DFT results

[hybrid DFT (HSE06)] Sn2MgO3 (Pnma): computed band gap = 1.62 eV
[hybrid DFT (HSE06)] ordered Mg0.5Cd0.5SiP2 (I-4): computed least direct gap = 2.09 eV, computed band gap with spin-orbit coupling = 2.08 eV
[phonons alone in r2SCAN, at 300 K] α-WSi2: mean free path of electrons at 300 K in r2SCAN = 48.4 nm
[DFT (r2SCAN)] Ga2Zr5C3 (R-3m): energy of formation = -0.88 eV/atom